First-principles data

ωB97X-D3(BJ) predicts that gaseous RuOCl4⁺ (doublet, rearranged, cation of: tetrachlorooxoruthenium) has a lowest Hirshfeld atomic spin density among the Cl atoms of 0.00 and a max. Hirshfeld spin on any one Cl atom of 0.13.
ωB97X-D3(BJ) gives gaseous MoH2Cl4⁻ (doublet, rearranged, anion of: tetrachlorodihydridomolybdenum) a lowest Hirshfeld atomic spin density among the Cl atoms of 0.01 and a max. Hirshfeld spin on any one Cl atom of 0.06.
ωB97X-D3(BJ) predicts that gaseous Ta(CF3)Cl4⁻ (doublet, anion of: tetrachloro(trifluoromethyl)tantalum) has a lowest Hirshfeld atomic spin density among the Cl atoms of 0.01 and a max. Hirshfeld spin on any one Cl atom of 0.06.
ωB97X-D3(BJ) predicts that gaseous Ti(CF3)Cl3⁻ (doublet, anion of: trichloro(trifluoromethyl)titanium) has a lowest Hirshfeld atomic spin density among the Cl atoms of 0.01 and a max. Hirshfeld spin on any one Cl atom of 0.03.
ωB97X-D3(BJ) gives gaseous MoHCl4⁺ (triplet, rearranged, cation of: tetrachlorohydridomolybdenum) a lowest Hirshfeld atomic spin density among the Cl atoms of 0.05 and a max. Hirshfeld spin on any one Cl atom of 0.13.
ωB97X-D3(BJ) gives gaseous TaMeCl2⁻ (doublet, anion of: dichloro(methyl)tantalum) (remark: a ground state's spin is unsure) a lowest Hirshfeld atomic spin density among the Cl atoms of 0.01 and a max. Hirshfeld spin on any one Cl atom of 0.05.
ωB97X-D3(BJ) gives gaseous Ge(CH2SiMe3)Cl3⁺ (doublet, cation of: trichloro(trimethylsilylmethyl)germane) a lowest Hirshfeld atomic spin density among the Cl atoms of 0.00 and a max. Hirshfeld spin on any one Cl atom of 0.01.
ωB97X-D3(BJ) gives gaseous CoFCl2⁺ (quartet, rearranged, cation of: dichlorofluorocobalt) a lowest Hirshfeld atomic spin density among the Cl atoms of 0.03 and a max. Hirshfeld spin on any one Cl atom of 0.04.